{"formula": "3C-SiC", "case": "substitutional Au on the Si site (Au(Si)), 3C polytype, charge -1, spin 1, about C3v symmetry, nucleus: C with 4 Si at 1.87 to 1.90 Å, 4.78 Å from the atom with the most spin, mean of 6 alike", "xc": "DFT-HSE06", "remark": "the ground state is unsure", "smallest-magnitude principal value of the ¹³C hyperfine tensor [MHz]": 7.22, "middle principal component of the carbon-13 HFC tensor (ordered by magnitude) [MHz]": 7.24, "largest-magnitude principal component of the carbon-13 HFC tensor [MHz]": 12.4, "core spin-polarisation contribution to the ¹³C Fermi contact term [MHz]": -1.68}